Calculations on Pb substituting for Si in Hf2ZnSi in P-1 (1 in 8) with r²SCAN yield a density of states N(E) averaged over approximately E_F ± 0.4 eV of 0.510 states/eV per atom.

Calculations on Ca2InGaN2 in P4mm with r²SCAN (remark: doubtful) yield a density of states N(E) averaged over approximately E_F ± 0.4 eV of 0.114 states/eV per atom.

With r2SCAN-L, we obtain for Zr3Ti5N8 in R-3m a density of states N(E) averaged over approximately E_F ± 0.4 eV of 0.409 states/eV per atom.

Calculations on Zr2Pd9Zn in P4/mmm with PBEsol yield a density of states N(E) averaged over approximately E_F ± 0.4 eV of 0.534 states/eV per atom.

With HSE06, we obtain for a neutral missing Pt atom (next to 2 Hf and 10 Pt) in HfPt8 in I4/mmm (27 atoms per supercell) a density of states N(E) averaged over approximately E_F ± 0.4 eV of 0.620 states/eV per atom.

Calculations on Cl at the Se position (site 2 of 4) in TaPt3Se8 in P-3m1 (site fraction 1/24) with OFR2 yield a density of states N(E) averaged over approximately E_F ± 0.4 eV of 0.356 states/eV per atom.

Calculations on NdRu2Si2 in I4/mmm with PBEsol+U yield a density of states N(E) averaged over approximately E_F ± 0.4 eV of 0.498 states/eV per atom, a spin polarization near E_F of -1.11 % and a largest atomic spin magnetic moment of 3.021 μB. Experimentally, it has an ordered moment of 3.23 μB (for Nd, amplitude of sine-wave modulation, below 26 K, neutron diffraction).

Calculations on Hf4Ta11NbC12 in R3m with r²SCAN yield a density of states N(E) averaged over approximately E_F ± 0.4 eV of 0.381 states/eV per atom.

With MS-B86bl, we obtain for PdAl2 in Pnma a density of states N(E) averaged over approximately E_F ± 0.4 eV of 0.236 states/eV per atom.

With r²SCAN, we obtain for Pb at the Pt position in L12 FePt3 in Pm-3m (site fraction 1/24) (remark: not the ground state) a density of states N(E) averaged over approximately E_F ± 0.4 eV of 0.768 states/eV per atom, a spin polarization near E_F of -42.19 %, a net spin magnetisation per cell of 37.8 μB and a largest atomic spin magnetic moment of 3.611 μB.

Calculations on a neutral missing Ca atom (site 2 of 2) in Ca2IrB in R3m (28 atoms per supercell) with PBEsol yield a density of states N(E) averaged over approximately E_F ± 0.4 eV of 0.592 states/eV per atom.

With BLYP, we obtain for Fe at the Mn position (site 1 of 2) in WMn2 in P6_3/mmc (site fraction 1/24) a density of states N(E) averaged over approximately E_F ± 0.4 eV of 1.232 states/eV per atom.

Calculations on Ca at the Mg position in MgZr4Cu in P4/mmm (site fraction 1/4) with r2SCAN+SOC yield a density of states N(E) averaged over approximately E_F ± 0.4 eV of 0.803 states/eV per atom.

Calculations on La substituting for Ba (6-fold site) in Ba3Cr2O8 in R-3m (1 in 6) with PBEsol (remark: doubtful: the cells may differ in a second way, such as a distortion that only some of them made, so their differences needn't come from the stated change) yield a density of states N(E) averaged over approximately E_F ± 0.4 eV of 0.392 states/eV per atom.

With HSE06, we obtain for MgLa2YO in P4/mmm a density of states N(E) averaged over approximately E_F ± 0.4 eV of 0.693 states/eV per atom.

Calculations on Nb2Pd9Sb in P4/mmm with r²SCAN yield a density of states N(E) averaged over approximately E_F ± 0.4 eV of 0.642 states/eV per atom.

Calculations on Ti substituting for Zr in ZrTaC2 in R-3m (1 in 8) with PBEsol yield a density of states N(E) averaged over approximately E_F ± 0.4 eV of 0.272 states/eV per atom.

With PBEsol, we obtain for the neutral C interstitial in TiIn3 in I4/mmm (36 atoms per supercell) a density of states N(E) averaged over approximately E_F ± 0.4 eV of 0.472 states/eV per atom.

With HSE03, we obtain for Pt at the Fe position in L21 Co2FeSi (25% Pt-doped) a density of states N(E) averaged over approximately E_F ± 0.4 eV of 0.149 states/eV per atom, a spin polarization near E_F of 67.26 %, a net spin magnetisation per cell of 22 μB and a largest atomic spin magnetic moment of 3.324 μB.

Calculations on Pd substituting for Cu (next to 3 Cu and 3 Si) in Ca2Cu4SiGe in P-3m1 (1 in 16) with r²SCAN yield a density of states N(E) averaged over approximately E_F ± 0.4 eV of 0.352 states/eV per atom.

With MS0, we obtain for P at the Te position (site 6 of 7) in Zr3TiSeTe7 in P3m1 (site fraction 1/21) a density of states N(E) averaged over approximately E_F ± 0.4 eV of 0.310 states/eV per atom.

With HSE06, we obtain for a neutral missing Sr atom in SrPd2Bi in R-3m (32 atoms per supercell) a density of states N(E) averaged over approximately E_F ± 0.4 eV of 0.401 states/eV per atom.

Calculations on S substituting for N in Hf2CN in I41/amd (1 in 8) with PBEsol yield a density of states N(E) averaged over approximately E_F ± 0.4 eV of 0.228 states/eV per atom.

Calculations on Au3Cu2 in R-3m with PBEsol yield a density of states N(E) averaged over approximately E_F ± 0.4 eV of 0.310 states/eV per atom.

Calculations on Nb12CuPb3 in Fm-3 with r2SCAN+SOC yield a density of states N(E) averaged over approximately E_F ± 0.4 eV of 1.206 states/eV per atom.

Calculations on Zr at the Sc position in C14 Laves phase ScTc2 (site fraction 1/12) with HSE03 yield a density of states N(E) averaged over approximately E_F ± 0.4 eV of 0.677 states/eV per atom.

With r²SCAN, we obtain for Lu at the Y position in YFe2Ga2C in P4/mmm (site fraction 1/4) a density of states N(E) averaged over approximately E_F ± 0.4 eV of 0.516 states/eV per atom.

Calculations on a neutral Al-on-La antisite in La2Pd4AuAl3 in P-4m2 (40 atoms per supercell) with PBEsol yield a density of states N(E) averaged over approximately E_F ± 0.4 eV of 0.542 states/eV per atom.

With r2SCAN+rVV10, we obtain for the neutral O interstitial in Ca2Ag4ZnAl3 in P-4m2 (30 atoms per supercell) a density of states N(E) averaged over approximately E_F ± 0.4 eV of 0.413 states/eV per atom.

Calculations on a neutral missing Al atom (next to 8 Al and 4 Ti) in TiMoAl4 in I-4m2 (48 atoms per supercell) with HISS yield a density of states N(E) averaged over approximately E_F ± 0.4 eV of 0.404 states/eV per atom.

With HISS, we obtain for Ba2Au in P-3m1 a density of states N(E) averaged over approximately E_F ± 0.4 eV of 0.729 states/eV per atom.

Calculations on TiNbO4 in Cm with r²SCAN (remark: doubtful: the average over energy may be far from the value at the Fermi level itself, and can even change the other way) yield a density of states N(E) averaged over approximately E_F ± 0.4 eV of 0.480 states/eV per atom.